Calculated properties

With PBEsol, we obtain for a (100)-oriented Gd2S3-type scandium oxide surface (11.2 Å film) an electron affinity of 4.06 eV.

Calculations on a (11-20)-oriented hexagonal KLuO2 surface (space group #194) (5.0 Å film) with r2SCAN yield an electron affinity of 1.23 eV.

Calculations on a (100)-oriented tetragonal Ca4FeO5 surface (space group #87) (3.7 Å film) with HSE06 yield an electron affinity of 1.25 eV.

Calculations on the (001) surface of orthorhombic magnesium tetraboride (MgB4) (space group #62) (7.4 Å film) with HSE06 yield an electron affinity of 3.49 eV.

With EV93, we obtain for a (110)-oriented tetragonal ZnHfN2 surface (space group #122) (9.9 Å film) an electron affinity of 2.37 eV.

Calculations on a (10-11)-oriented trigonal Ca2SF2 surface (space group #164) (9.0 Å film) with PBEsol yield an electron affinity of 1.19 eV.

Calculations on a (100)-oriented orthorhombic Ca2GeP2 surface (space group #36) (7.6 Å film) with r2SCAN+D3(BJ) yield an electron affinity of 2.53 eV.

Calculations on a (110)-oriented tetragonal Al2CS surface (space group #122) (5.3 Å film) with HISS yield an electron affinity of 3.84 eV.

With HSE06, we obtain for a (100)-oriented orthorhombic ordered In0.5Al0.5As0.5Sb0.5 surface (space group #31) (15.1 Å film) an electron affinity of 3.72 eV.

Calculations on a (100)-oriented tetragonal BaInAlTe4 surface (space group #125) (12.8 Å film) with HSE06 yield an electron affinity of 3.96 eV.

With MS0, we obtain for the (100) surface of NbAsO5 (space group P4/n) (6.6 Å film) an electron affinity of 4.96 eV.

With HSE06, we obtain for a (11-20)-oriented trigonal KTlAu2Te2 surface (space group #164) (9.3 Å film) an electron affinity of 2.72 eV.

Calculations on the (10-10) surface of rhombohedral lithium hexafluoroantimonate (LiSbF6) (space group #148) (4.5 Å film) with HISS+SOC yield an electron affinity of 5.77 eV.

With r2SCAN-L, we obtain for a (010)-oriented monoclinic Ga2SSeTe surface (space group #9) (10.3 Å film) an electron affinity of 4.24 eV.

Calculations on a nanosheet of monoclinic MgB2F8 (space group #12) (1 layer) with rVV10 yield an electron affinity of 2.67 eV.

Calculations on the (100) surface of InAl2Sb3 (space group C2) (6.7 Å film) with r2SCAN yield an electron affinity of 4.62 eV.

With LDA, we obtain for a nanosheet of monoclinic CdClI (space group #11) (1 layer) an electron affinity of 3.99 eV.

Calculations on a (10-10)-oriented beta-germanium nitride surface (space group #176) (13.9 Å film) with PBEsol yield an electron affinity of 5.84 eV.

With PBEsol, we obtain for N substituting for O in a sheet of NiO2 (1 in 24) (remark: doubtful) an electron affinity of 7.41 eV.

With PBEsol, we obtain for a (010)-oriented double perovskite Ca2AlTaO6 surface (8.1 Å film) an electron affinity of 2.65 eV.

Calculations on a (100)-oriented monoclinic TlAsSe3 surface (space group #4) (19.1 Å film) with HSE06 yield an electron affinity of 3.58 eV.

Calculations on a nanosheet of monoclinic GeSbSe (space group #12) (2 layers) with vdW-DF3-opt1 yield an electron affinity of 4.48 eV.

Calculations on a (110)-oriented elpasolite Rb2NaNiF6 surface (5.9 Å film) with r2SCAN yield an electron affinity of 5.13 eV.

With HSE06, we obtain for the (001) surface of RbO3 (space group P21/c) (7.4 Å film) an electron affinity of 3.46 eV.

With HSE03, we obtain for a (101)-oriented ThCr2Si2-type RbCo2Se2 surface (space group #139) (11.0 Å film) (remark: doubtful) an electron affinity of 3.95 eV.

Calculations on a sheet of NiRe2O8 (space group P-3m1) (1 layer) with HISS yield an electron affinity of 4.27 eV.

Calculations on a (100)-oriented monoclinic Cs2SrPb2Se4 surface (space group #12) (8.3 Å film) with HSE06 yield an electron affinity of 2.58 eV.

Calculations on a (100)-oriented monoclinic Ca3Ag2F8 surface (space group #10) (6.7 Å film) with HSE06 yield an electron affinity of 3.08 eV.

With HISS+SOC, we obtain for a (100)-oriented tetragonal ordered AlP0.8Sb0.2 surface (space group #82) (13.3 Å film) an electron affinity of 4.20 eV.

With HSE06, we obtain for the (010) surface of CdHgZn2Te4 (space group Cm) (6.6 Å film) an electron affinity of 3.39 eV.

With PBEsol+D3, we obtain for a (11-20)-oriented rhombohedral NaLuPo2 surface (space group #166) (6.6 Å film) an electron affinity of 3.44 eV.

Calculations on a (100)-oriented orthorhombic In5N2PAs2 surface (space group #44) (3.9 Å film) with HSE06 yield an electron affinity of 3.62 eV.